Simulation summary

| Crystal | Space group | System | Method | Remark | Work function [eV] | measured |
|---|---|---|---|---|---|---|
| Ni7In3 | C2/m | (010) surface, 3.8 Å film | BLYP | doubtful | 4.0 | - |
| La₂P₃Pd₄(100) | I-4m2 | d_slab = 8.3 Å | mBEEF | - | 4.0 | - |
| CaLa₂P(11-20) | R-3m | d_slab = 6.0 Å | HISS+SOC | - | 2.7 | - |
| chromium mononitride (CrN) | P6₃/mmc | (11-20) face, d_slab = 4.0 Å | DFT (LDA) | - | 4.6 | - |
| CaRh2Al2 | P4/mbm | (100) surface, 3.7 Å film | r2SCAN+rVV10 | - | 4.2 | - |
| La3GeS2 | P-3m1 | (11-20) surface, 10.6 Å film | DFT (r2SCAN) | - | 2.8 | - |
| Sn₂YZn | - | (100) thin film, ca. 9 Å thick | DFT (r2SCAN) | - | 3.9 | - |
| AsCu₂SSe₂(010) | Cmc2₁ | d_slab = 3.7 Å | HSE12 | - | 6.0 | - |
| BaRu2O6 | Pbam | (100) surface, 9.0 Å film | r2SCAN+D3(BJ)-ATM | - | 4.8 | - |
| MoTa₄W₅(110) | P4/mmm | d_slab = 4.5 Å | hybrid DFT (HSE06) | - | 4.7 | - |
| Co₂Fe₃(101) | P4/mmm | d_slab = 11.0 Å | DFT (r2SCAN) | - | 4.0 | - |
| IrCo2AgAl4 | R-3m | (11-20) surface, 6.3 Å film | DFT (PBEsol) | - | 4.9 | - |
| AsPVW(010) | Pmn2₁ | d_slab = 11.4 Å | DFT (LDA) | - | 4.8 | - |
| Au₄Sc(001) | I4/m | d_slab = 6.0 Å | DFT (PBEsol) | - | 4.4 | - |
| MoNi2Si3 | R3m | (11-20) surface, 3.7 Å film | DFT (PBEsol) | - | 4.7 | - |
| LuB12 | Fm-3m | (001) surface, 7.4 Å film | DFT (r2SCAN) | - | 5.3 | LuB12 (phase not stated): work function = 4.3 eV (compact sample, effective value at 1900 K, thermionic emission) |
| titanium(IV) sulfide (TiS₂) | - | bismuth incorporated on the titanium sublattice in a sheet, site fraction 1/12 | DFT (r2SCAN) | - | 6.5 | - |
| AgCu₅(010) | Cmmm | d_slab = 21.9 Å | HISS | - | 4.2 | - |
| AuBaGa₂Zn(100) | I-4m2 | d_slab = 6.9 Å | DFT (r2SCAN) | - | 3.3 | - |
| CaNi₂(10-10) | P6₃/mmc | d_slab = 4.3 Å | HSE03 | doubtful | 2.7 | - |
| PtTa₈(100) | I4/mmm | d_slab = 9.6 Å | DFT (r2SCAN) | - | 3.9 | - |
| iridium (Ir) | P6₃/mmc | (0001) face, d_slab = 15.5 Å | HISS | - | 5.8 | Ir (Fm-3m): work function = 5.6 eV (approximate, effective work function of electrode) |
| CrRh₈ | - | (100) thin film, roughly 8 Å in thickness, a {110} face of the cubic parent, outermost rhodium substituted with cobalt | DFT (LDA) | doubtful | 4.5 | - |
| Sc6CN2 | - | (100) film, about 14 Å thick (on the ordered crystal's own axes), with Ga for the outermost Sc | DFT (LDA) | - | 4.5 | - |